First-principles data

V_O + SH complex near the a-Al$_{2}$O$_{3}$/a-InGaZnO$_{4}$ interface, at a depth of 0.2 Å in amorphous InGaZnO$_{4}$ from interface 1
functional: HSE06 hybrid DFT
remark: one site in one model; shallow levels aren't counted; the passivant doesn't stay bonded at the defect; a more oxidized form may be more stable
stable charge state at the VBM of amorphous InGaZnO$_{4}$: 5 e

defect complex of an O vacancy and 2 N substituted for 2 adjoining O in the vicinity of the a-SiO$_{2}$–a-InGaZnO$_{4}$ interface (structural model 2), at a depth of 1.3 Å in amorphous InGaZnO$_{4}$ from interface 2
functional: TASK
remark: one site in one model; shallow levels aren't counted; the defect moves or rebonds away from this site; includes a wider rearrangement of the stack; a more oxidized form may be more stable
stable charge state at the VBM of amorphous InGaZnO$_{4}$: 6 e

C_O defect near the interface between amorphous HfO$_{2}$ and the amorphous InGaZnO$_{4}$ beneath it, at a depth of 0.9 Å in amorphous InGaZnO$_{4}$ from interface 1
functional: HSE06 hybrid DFT
remark: one site in one model; shallow levels aren't counted; includes a wider rearrangement of the stack; its depth differs with its charge
stable charge state at the VBM of amorphous InGaZnO$_{4}$: 6 e
q at E$_{F}$ = E$_{CBM}$ of amorphous InGaZnO$_{4}$: 4 e